First-principles data

Ni7CuZn4 (space group P-1) by r²SCAN → enthalpy of formation -0.10 eV/atom
O$_{3}$Rh$_{2}$ (space group Pbcn) by r²SCAN → enthalpy of formation -0.89 eV/atom; vs lab value: O3Rh2 (phase not stated): formation enthalpy = -91.5 kcal/mol (298 K)
orcelite (As$_{2}$Ni$_{5}$) by r²SCAN → enthalpy of formation -0.21 eV/atom; vs lab value: formation enthalpy = -0.37178 eV/atom (single crystal, 298.15 K)
Al$_{3}$Ga$_{2}$Sc$_{2}$ (space group C2/m) by r²SCAN → enthalpy of formation -0.49 eV/atom
BiGdLi$_{4}$O$_{6}$ (space group C2) by r²SCAN → enthalpy of formation -2.09 eV/atom
AgF$_{12}$Os$_{2}$ (space group P$\bar{1}$) by r²SCAN+rVV10 → enthalpy of formation -1.89 eV/atom
RbErMgCl6 (space group P-31c) by r²SCAN+rVV10 → enthalpy of formation -2.48 eV/atom
AsCaNa (space group F$\bar{4}$3m) by r²SCAN+rVV10 → enthalpy of formation -1.04 eV/atom
CrF$_{6}$Ti (space group I4/mmm) by r²SCAN+U → enthalpy of formation -3.29 eV/atom
H$_{2}$S·2HF (space group P1) by r²SCAN+rVV10 → enthalpy of formation -1.00 eV/atom
Cd$_{4}$O$_{14}$Te$_{4}$ (space group P$\bar{1}$) by r²SCAN → enthalpy of formation -1.22 eV/atom
Pd$_{9}$TaZr$_{2}$ (space group P4/mmm) by r²SCAN → enthalpy of formation -0.64 eV/atom
VMoSe2S2 (space group P-6m2) by r²SCAN+rVV10 → enthalpy of formation -0.89 eV/atom
Br$_{4}$GaLi (space group P2$_{1}$/c) by r²SCAN+rVV10 → enthalpy of formation -1.22 eV/atom
C12H13N3 (space group P-1) by r²SCAN+rVV10 → enthalpy of formation -0.01 eV/atom
GaIS (space group Pca2$_{1}$) by r²SCAN+rVV10 → enthalpy of formation -0.71 eV/atom
CeLi2CsCl6 (space group R-3, rhombohedral) by r²SCAN+U → enthalpy of formation -2.35 eV/atom
NaCu2CmF8 (space group I422) by r²SCAN+U → enthalpy of formation -2.88 eV/atom
Ag$_{2}$Cl$_{8}$TlU (space group P$\bar{1}$) by r²SCAN+U → enthalpy of formation -1.30 eV/atom
Cu$_{2}$NiPd$_{2}$ (space group C2/m) by r²SCAN → enthalpy of formation -0.03 eV/atom
La$_{12}$Si$_{5}$Sn (space group Immm) by r²SCAN → enthalpy of formation -0.61 eV/atom
Cu$_{4}$Ge$_{4}$Ho$_{3}$ (space group Immm) by r²SCAN → enthalpy of formation -0.70 eV/atom
C$_{14}$H$_{10}$N$_{4}$O$_{6}$S (space group P$\bar{1}$) by r²SCAN+rVV10 → enthalpy of formation -0.02 eV/atom
AgBa$_{6}$Rh$_{2}$ (space group P$\bar{3}$1m) by r²SCAN → enthalpy of formation -0.21 eV/atom
Zr8Pd3In (space group P4/mmm) by r²SCAN → enthalpy of formation -0.43 eV/atom
WMo5 (space group C2/m) by r²SCAN → enthalpy of formation 0.00 eV/atom
Ag$_{2}$CsHfRbTe$_{4}$ (space group P2) by r²SCAN+rVV10 → enthalpy of formation -0.88 eV/atom
CoMgSc$_{2}$ (space group P4/mmm) by r²SCAN → enthalpy of formation -0.23 eV/atom
CuPd$_{4}$Zn$_{8}$ (space group Pmm2) by r²SCAN → enthalpy of formation -0.33 eV/atom
GaIn$_{3}$Ti$_{12}$ (space group P4/mmm) by r²SCAN → enthalpy of formation -0.22 eV/atom
CdSeTeZn (space group P3m1) by r²SCAN+rVV10 → enthalpy of formation -0.56 eV/atom
CaYCu (space group I4mm) by r²SCAN → enthalpy of formation -0.06 eV/atom